Simulation summary

According to ωB97M-V//PBE0-D3(BJ), the gas-phase reaction MoBr → Mo + Br has a bond dissociation enthalpy at 298 K of 311.3 kJ/mol, a G(products) − G(reactants) at 298 K and 1 bar of 286 kJ/mol, a G(products) − G(reactants) at 500 K and 1 bar of 268 kJ/mol and a G(products) − G(reactants) at 700 K and 1 bar of 250 kJ/mol.